DFT results

Formula; Symmetry; Case; Method; Remark; Cleavage energy Ecl [J m⁻²]
α-TiNBr; Pmmn; two-dimensional crystal, 1 layer; PET-OMat-S+D3(BJ) (machine-learned potential); -; 0.3
hexagonal graphite (C); -; two-dimensional crystal, 3 layers; rev-vdW-DF2; -; 0.4
monoclinic Sb6SSe4Te4; Cm; two-dimensional crystal, 1 layer; r2SCAN+D3(BJ); -; 0.3
monoclinic ordered Sn0.5Ge0.5S0.25Se0.75; Pm; two-dimensional crystal, 1 layer; rev-vdW-DF2; doubtful; 0.4
hexagonal InTe; P6_3/mmc; two-dimensional crystal, 3 layers; PET-OMat-S+D3(BJ) (machine-learned potential); -; 0.3
NiSe; P4/nmm; sheet, 4 layers; DFT-LDA; -; 0.6
triclinic Re3Se4Cl; P-1; two-dimensional crystal, 2 layers; r2SCAN+rVV10; doubtful: it includes the strain energy of another functional's geometry; 0.4
rhombohedral ordered GaTe0.5Se0.5; R3m; two-dimensional crystal, 1 layer; revPBE+D3(BJ); -; 0.5
monoclinic ordered GaSe0.75S0.25; Cm; two-dimensional crystal, 2 layers; PET-OMAD-S+D3(BJ) (machine-learned potential); -; 0.5
monoclinic ZrTaS2Se2; Pm; two-dimensional crystal, 2 layers; r2SCAN+D3(BJ); -; 0.4
GeSiP2; Cm; sheet, 3 layers; PBE+D3(BJ); doubtful; 0.6
orthorhombic CoPI; Pca2_1; two-dimensional crystal, 2 layers; rev-vdW-DF2; doubtful: the cells may differ in a second way, such as a distortion that only some of them made, so their differences needn't come from the stated change; -0.4